Calculated properties

At the r2SCAN+rVV10 level, Hf(OiPr)4 adsorbed on Si(100)-(2×1), with one OH and one H on each dimer, and every OH on the same side of the row (coverage 0.42 per nm², intact) shows a length of the shortest adsorbate-to-surface Hf-O bond of 2.35 Å, a shortest O-H···O hydrogen bond length, from surface H to acceptor O of 1.61 Å, a maximum change in Hf–O bond length upon adsorption of 0.078 Å and a maximum change in C–O bond length upon adsorption of 0.020 Å.
According to ωB97X-D3(BJ), the reactant complex of the gas-phase protolysis TaCl5 + CH3OH → Ta(CH3O)Cl4 + HCl (singlet) has a hydrogen–chlorine distance for the bond that the reaction forms of 2.49 Å and a Mayer bond index of the H-Cl bond that the reaction creates of 0.03.
At the r2SCAN ΔSCF on r2SCAN+rVV10 geometries level, a Br atom (in Br3Hf; bonded to Hf; accepting an H bond from O; one of 3 alike) of the adsorbed product of the step O-H* + HfBr4 → O-HfBr3* + HBr on OH-terminated α-cristobalite SiO2(101) bearing 4.9 single Si–OH groups per square nanometer (θ = 0.61 nm⁻²) (remark: not checked against measurements; the product may have lower forms) shows a ΔBE(Br 3d5/2) vs. Br bonded to Hf in HfBr4(g) of -1.17 eV, a Br 3d5/2 XPS shift due to initial-state effects, relative to Hf-bound Br in HfBr4 vapor of -0.56 eV and a screening term in ΔEB(Br 3d5/2) relative to Hf-bound Br in HfBr4(g) of -0.61 eV.
At the r2SCAN with a full core hole level, an O atom (neighbours Ga at 1.87 Å (which has 4 O), In at 2.06 Å (4 O), Zn at 2.14 Å (4 O); 2.46 Å from the defect) at an O vacancy (charge +2; the missing O was bonded to 2 Ga and 1 Zn; nearest metals Zn at 1.7 Å, Ga at 2.6 Å, Ga at 2.8 Å, Ga at 3.6 Å and Ga at 3.7 Å) in InGaZnO4 (amorphous, low density, 5.24 g/cm³) (1 eV broadening, energies calibrated against the measured ZnO peak) (remark: such values missed their lab check; a learned potential made the glass; includes a lasting rearrangement of the glass) shows an O K-edge onset energy (σ = 0.25 Mb) of 530.70 eV, an E_centroid (O K-edge XAS, 528–548 eV) of 538.18 eV, an oxygen K-edge absorption peak energy (1st of 3 peaks) of 531.1 eV, an energy of the 2nd of 3 peaks in the O K-edge XANES of 533.7 eV and an oxygen K-edge NEXAFS peak position (3rd peak out of 3) of 543.0 eV.